Simulation summary

crystal; system; method; remark; result
a-InGaZnO4 at a low density of 5.24 g/cm³; "Ga atom (bonded to 5 O; 2.04 Å from the defect) at an O vacancy holding one H (charge +1; as H on metal; the missing O was bonded to 2 In and 1 Ga; nearest metals In at 2.0 Å, Ga at 2.0 Å, In at 2.1 Å, Ga at 3.0 Å and In at 3.5 Å)"; LAK on r²SCAN geometries; "such values missed their lab check; a learned potential made the glass; the sign means little, as η is near 1"; ⁷¹Ga NMR quadrupolar coupling parameter C_Q 10.7 MHz
a-In-Ga-O (cation ratio In:Ga = 3:1); "Ga atom (bonded to 4 O; to 5 O without the defect; 2.30 Å from the defect) at an O vacancy (charge +2; the missing O was bonded to 3 In and 1 Ga; nearest metals In at 2.2 Å, Ga at 2.3 Å, In at 2.3 Å, In at 2.8 Å and Ga at 3.1 Å)"; r2SCAN meta-GGA; "such values missed their lab check; a learned potential made the glass"; "⁷¹Ga NMR quadrupolar coupling parameter C_Q 17.8 MHz; asymmetry η_Q of the quadrupole coupling tensor 0.32"
a-In-Ga-O (cation ratio In:Ga = 2:1); Ga atom (bonded to 4 O at 1.81 to 1.91 Å) (the higher in coupling of 2 such), defect-free, quenched sample 1; LAK on r²SCAN geometries; "such values missed their lab check; a learned potential made the glass"; ⁷¹Ga NMR quadrupolar coupling parameter C_Q 19.7 MHz
amorphous In-Ga-Zn-O (In:Ga:Zn = 2:3:1); "Ga atom (bonded to 4 O; 3.71 Å from the defect) at interstitial H (charge -1; as H on metal; nearest metals Ga at 1.8 Å, In at 2.0 Å, Ga at 2.8 Å, Ga at 3.0 Å and Ga at 3.2 Å)"; HSE06 on r²SCAN geometries; "such values missed their lab check; a learned potential made the glass; usually not the lowest form at this charge"; ⁷¹Ga NMR quadrupolar coupling parameter C_Q 13.9 MHz